formula; system; method; remark; d_min(Ru_ads-O_surf) [Å]
Ru(acac)3 adsorbed on Mo(110), with half a layer of O in threefold hollows (2×1); coverage 0.55 per nm², intact; vdW-DF2; partly dissociated, with a bond stretched by over 18%; 2.17
(benzene)(1,3-cyclohexadiene)ruthenium adsorbed on bare RuO2(110); coverage 0.85 per nm², intact; vdW-DF2; "partly dissociated, with a bond stretched by over 18%; at best metastable, as a reacted form is lower in r2SCAN+rVV10"; 1.95